triclinic Sr$_2$GeAsSb (P$\bar{1}$) was studied in HSE06, where its density of states within about 0.2 eV of the Fermi level equals 0.088 states/eV per atom. Within r²SCAN, the (110) surface of RuPdP (F-43m) (3.9 Å film) is found to have a density of states within about 0.2 eV of the Fermi level of 1.030 states/eV per atom. The (010) surface of La6SbTe3S2 (C2/m) (19.6 Å film) was studied in r²SCAN, where its density of states within about 0.2 eV of the Fermi level equals 0.568 states/eV per atom. Within r²SCAN, a (100)-oriented tetragonal PtAg$_3$ surface (I4/mmm) (8.1-Å-thick slab) is found to have a density of states within about 0.2 eV of the Fermi level of 0.284 states/eV per atom. a (110)-oriented tetragonal TiTaMn surface (I4mm) (10.7-Å-thick slab) was studied in GGA-PBEsol, where its density of states within about 0.2 eV of the Fermi level equals 0.824 states/eV per atom. a (10$\bar{1}$1)-oriented rhombohedral CaSn$_2$Bi$_2$ surface (R$\bar{3}$m) (11.6-Å-thick slab) was studied in r²SCAN, where its density of states within about 0.2 eV of the Fermi level equals 0.417 states/eV per atom. Ta8Sn (I4/mmm) was studied in BEEF-vdW, where its density of states within about 0.2 eV of the Fermi level equals 1.057 states/eV per atom. Within GGA-PBEsol, a (010)-oriented orthorhombic Zr$_3$Pt$_3$ZnAl$_2$ surface (Amm2) (18.3-Å-thick slab) is found to have a density of states within about 0.2 eV of the Fermi level of 0.650 states/eV per atom. a (001)-oriented orthorhombic FeCo$_3$Ge surface (Cmcm) (4.0-Å-thick slab) was studied in optB88-vdW, where its density of states within about 0.2 eV of the Fermi level equals 1.074 states/eV per atom and its largest spin moment on one atom equals 2.907 μB. WMo2Ge6 (Immm) was studied in r2SCAN+SOC, where its density of states within about 0.2 eV of the Fermi level equals 0.175 states/eV per atom. Within r²SCAN, a (11$\bar{2}$0)-oriented hexagonal InSn$_3$ surface (P$\bar{6}$m2) (9.9-Å-thick slab) (remark: doubtful: the k-mesh, or the interpolation on it, may be too coarse) is found to have a density of states within about 0.2 eV of the Fermi level of 0.453 states/eV per atom. a (100)-oriented tetragonal Fe$_4$Co$_3$Pd surface (I4/mmm) (7.7-Å-thick slab) was studied in GGA-PBEsol, where its density of states within about 0.2 eV of the Fermi level equals 1.014 states/eV per atom and its spin polarisation near the Fermi level equals -66.21 %. a (010)-oriented orthorhombic V$_2$FePt$_3$ surface (Cmmm) (11.3-Å-thick slab) was studied in GGA-PBEsol (remark: not the ground state; doubtful), where its density of states within about 0.2 eV of the Fermi level equals 1.110 states/eV per atom, its spin polarisation near the Fermi level equals -18.92 % and its largest spin moment on one atom equals 2.359 μB. The (001) surface of Ti3Nb2C4 (C2/m) (13.1 Å film) was studied in HSE06, where its density of states within about 0.2 eV of the Fermi level equals 0.371 states/eV per atom. Within HSE06, tetragonal TiTaWRu (P4mm) is found to have a density of states within about 0.2 eV of the Fermi level of 0.426 states/eV per atom and a mean Fermi velocity of 5.844 10⁵ m/s. Within GAM, a (11$\bar{2}$0)-oriented rhombohedral Pd$_3$Au$_2$In$_2$Sn surface (R3m) (4.4-Å-thick slab) (remark: doubtful) is found to have a density of states within about 0.2 eV of the Fermi level of 0.577 states/eV per atom.